Mg2Ni2Si3 (C2/m), -2% uniaxial strain along [100]
functional: PET-OMAD-S (machine-learned potential)
strain-induced change in total energy: 3.059 meV/atom
axial stress under uniaxial loading (tensile positive): -3.574 GPa

PtN2 (Pa-3), +1% uniaxial strain along [001]
functional: GGA-PBEsol
strain-induced change in total energy: 2.101 meV/atom
axial stress under uniaxial loading (tensile positive): 7.210 GPa

rock-salt CaO (Fm-3m), ε_[110] = -2.4%, uniaxial
functional: GGA-PBEsol
strain-induced change in total energy: 4.936 meV/atom
axial stress under uniaxial loading (tensile positive): -4.857 GPa

Be2Mg3Se2Te3 (R3m), -2% equibiaxial strain in (0001)
functional: PET-OMat-S (machine-learned potential)
strain-induced change in total energy: 5.455 meV/atom
mean biaxial stress (tension positive): -1.696 GPa

TiMoAs2 (Pmc2_1), ε_[001] = -2%, uniaxial
functional: PET-OMat-S (machine-learned potential)
strain-induced change in total energy: 3.519 meV/atom
axial stress under uniaxial loading (tensile positive): -3.406 GPa

ordered SnS0.75Te0.25 (Amm2), +1.6% equibiaxial strain in (100)
functional: GGA-PBEsol
strain-induced change in total energy: 3.105 meV/atom
mean biaxial stress (tension positive): 1.286 GPa

ordered ScGa2Al0.5In0.5O6 (C2), ε_[100] = +1%, uniaxial
functional: r²SCAN
strain-induced change in total energy: 0.556 meV/atom
axial stress under uniaxial loading (tensile positive): 1.738 GPa

Zn3SeTe2 (C222), -1.5% equibiaxial strain in (001)
functional: MACE-MPA-0 (machine-learned potential)
strain-induced change in total energy: 2.552 meV/atom
mean biaxial stress (tension positive): -1.114 GPa

TiAlB4 (P6/mmm), +1.5% biaxial strain in the (11-20) plane
functional: CHGNet 0.3.0 (machine-learned potential)
strain-induced change in total energy: 2.445 meV/atom
mean biaxial stress (tension positive): 3.121 GPa

ordered Hf0.5Zr0.5Mo2O8 (Pm), ε_biax = +1.6% in the (001) plane, all other strains zero
functional: GGA-PBEsol
strain-induced change in total energy: 2.981 meV/atom
mean biaxial stress (tension positive): 1.965 GPa

SrRuO3 (Pnma), shear strain of +3.38% between the [010] and [100] directions
functional: MACE-MPA-0 (machine-learned potential)
strain-induced change in total energy: 2.702 meV/atom
shearing stress (τ): 2.032 GPa

Mn3Pt (P-4m2), uniaxial ε_[100] = +1.6%, ε_⊥ = 0
functional: SevenNet-0 (machine-learned potential)
remark: doubtful
strain-induced change in total energy: 2.745 meV/atom
axial stress under uniaxial loading (tensile positive): 4.069 GPa

EuCa6 (R-3), -1.2% equibiaxial strain in (0001)
functional: PET-OMat-S (machine-learned potential)
strain-induced change in total energy: 1.467 meV/atom
mean biaxial stress (tension positive): -0.475 GPa

Li2MgNi3H9 (P-3m1), +3% equibiaxial strain in (0001)
functional: PET-OMat-S (machine-learned potential)
strain-induced change in total energy: 6.636 meV/atom
mean biaxial stress (tension positive): 4.804 GPa

Ge3Se4 (C2/m), -0.8% equibiaxial strain in (010)
functional: MACE-MPA-0 (machine-learned potential)
strain-induced change in total energy: 0.662 meV/atom
mean biaxial stress (tension positive): -0.563 GPa

Au4In3Sb3 (P3m1), ε_biax = +2% in the (0001) plane, all other strains zero
functional: SevenNet-l3i5 (machine-learned potential)
strain-induced change in total energy: 8.246 meV/atom
mean biaxial stress (tension positive): 2.459 GPa

In2BiS4 (Imma), ε_[010] = +3%, uniaxial
functional: r²SCAN
strain-induced change in total energy: 1.747 meV/atom
axial stress under uniaxial loading (tensile positive): 0.671 GPa

HfScIr2 (P42/mmc), +3.6% uniaxial strain along [100]
functional: CHGNet 0.3.0 (machine-learned potential)
strain-induced change in total energy: 0.886 meV/atom
axial stress under uniaxial loading (tensile positive): 0.548 GPa

Eu2O2Se (P-3m1), ε_[11-20] = +1.5%, uniaxial
functional: PET-OMat-S (machine-learned potential)
strain-induced change in total energy: 1.088 meV/atom
axial stress under uniaxial loading (tensile positive): 1.237 GPa

SnInBiTe4, nanosheet, uniaxial strain of +3% parallel to the shortest primitive vector, no Poisson relaxation
functional: AM05
strain-induced change in total energy: 3.433 meV/atom
uniaxial stress (tension positive): 1.548 N/m

Ca3SiO (Imma), uniaxial ε_[100] = +2%, ε_⊥ = 0
functional: DFT-LDA
strain-induced change in total energy: 3.557 meV/atom
axial stress under uniaxial loading (tensile positive): 2.863 GPa

CuAg7 (Fm-3m), +2% biaxial strain in the (100) plane
functional: MACE-MPA-0 (machine-learned potential)
strain-induced change in total energy: 5.913 meV/atom
mean biaxial stress (tension positive): 2.679 GPa

PdCo3SiGe3 (Cm), ε_biax = -2.4% in the (100) plane, all other strains zero
functional: r²SCAN
remark: doubtful
strain-induced change in total energy: 18.70 meV/atom

gamma-Ti3O5, shear strain of +1.5% between the [010] and [100] directions
functional: r²SCAN
strain-induced change in total energy: 0.641 meV/atom
shearing stress (τ): 1.250 GPa

Ti4Ni4GeSi3 (Pm), +0.5% uniaxial strain along [100]
functional: PET-OMat-S (machine-learned potential)
strain-induced change in total energy: 0.181 meV/atom
axial stress under uniaxial loading (tensile positive): 0.865 GPa

CsKTeF6 (P312), shear strain of +2.4% between the [0001] and [11-20] directions
functional: PET-OMat-S+D3(BJ) (machine-learned potential)
strain-induced change in total energy: 0.243 meV/atom
shearing stress (τ): 0.155 GPa

Rb4SiO4 (P-1), uniaxial ε_[100] = -3%, ε_⊥ = 0
functional: GGA-PBEsol
strain-induced change in total energy: 3.964 meV/atom
axial stress under uniaxial loading (tensile positive): -2.011 GPa

Bi2TeO6 (Cmce), -1% equibiaxial strain in (100)
functional: r²SCAN
strain-induced change in total energy: 2.274 meV/atom
mean biaxial stress (tension positive): -2.495 GPa

Np (P4/nmm), +3.6% equibiaxial strain in (001)
functional: SevenNet-l3i5 (machine-learned potential)
strain-induced change in total energy: 34.30 meV/atom
mean biaxial stress (tension positive): 8.419 GPa

Mg2CdGeS4 (Cm), +3% biaxial strain in the (001) plane
functional: rev-vdW-DF2
strain-induced change in total energy: 14.28 meV/atom
mean biaxial stress (tension positive): 3.810 GPa

cotunnite HfO2 (Pnma), uniaxial ε_[010] = +2%, ε_⊥ = 0
functional: PET-MAD-S 1.6 (machine-learned potential)
strain-induced change in total energy: 4.532 meV/atom
axial stress under uniaxial loading (tensile positive): 7.047 GPa

C2H2N4O12 (P2_1/c), ε_biax = +2.4% in the (010) plane, all other strains zero
functional: r2SCAN+D3(BJ)
strain-induced change in total energy: 0.834 meV/atom
mean biaxial stress (tension positive): 0.447 GPa